* Ce2UTaN6 (P2_1/c): r2SCAN field gradient Vzz (Ta) 10.5 ×10²¹ V/m², field gradient's asymmetry (Ta) 0.99, quadrupole coupling size (Ta) 808 MHz, highest NQR line (Ta) 155 MHz
* C18H24N2O4Pd (P-1): r2SCAN+rVV10 field gradient Vzz (N) -3.84 ×10²¹ V/m², field gradient's asymmetry (N) 0.36, quadrupole coupling size (N) 1.90 MHz, highest NQR line (N) 1.59 MHz
* Bi4SnSe7 (P-3m1): r2SCAN+rVV10 field gradient Vzz (Sn) -0.008 ×10²¹ V/m², field gradient's asymmetry (Sn) 0.00
* C7H8ClNO (P2_1/c): r2SCAN+rVV10 field gradient Vzz (O) -18.0 ×10²¹ V/m², field gradient's asymmetry (O) 0.33, quadrupole coupling size (O) 11.1 MHz, highest NQR line (O) 3.27 MHz, field gradient Vzz (N) 1.83 ×10²¹ V/m², field gradient's asymmetry (N) 0.85
* PdPtCu (I4mm): r2SCAN field gradient Vzz (Pd) -0.43 ×10²¹ V/m², field gradient's asymmetry (Pd) 0.00, quadrupole coupling size (Pd) 6.83 MHz, highest NQR line (Pd) 2.05 MHz, field gradient Vzz (Cu) -0.77 ×10²¹ V/m², field gradient's asymmetry (Cu) 0.00
* Ra3V2Se8 (R-3m): r2SCAN+rVV10 field gradient Vzz (V) -1.76 ×10²¹ V/m², field gradient's asymmetry (V) 0.00, quadrupole coupling size (V) 2.21 MHz, highest NQR line (V) 0.473 MHz
* LaIrIn (Pnma): r2SCAN field gradient Vzz (La) 5.11 ×10²¹ V/m², field gradient's asymmetry (La) 0.07, quadrupole coupling size (La) 25.4 MHz, highest NQR line (La) 5.45 MHz, field gradient Vzz (In) -8.60 ×10²¹ V/m², field gradient's asymmetry (In) 0.32
* Ba2AcNpO6 (P2_1/c): r2SCAN+U field gradient Vzz (Ba) -9.35 ×10²¹ V/m², field gradient's asymmetry (Ba) 0.06, quadrupole coupling size (Ba) 53.4 MHz, highest NQR line (Ba) 26.7 MHz, field gradient Vzz (Ac) 10.6 ×10²¹ V/m², field gradient's asymmetry (Ac) 0.44